Simulation summary

H-covered Si(001)-2×1, with one Sn atom as the first atom's partner in its dimer, reaction H* + H* → H2(g) (recombinative desorption) at neighbouring atoms of two dimers in one row (Si-H and Si-H), 2.36 nm² cell; transition-state theory on r2SCAN+rVV10 (remark: this method missed its lab check on barriers); log10 k (k in s⁻¹) at 400 °C -3.2; log10 k (k in s⁻¹) at 600 °C 0.8; log10 k (k in s⁻¹) at 800 °C 3.3; log10 k (k in s⁻¹) at 1000 °C 5.0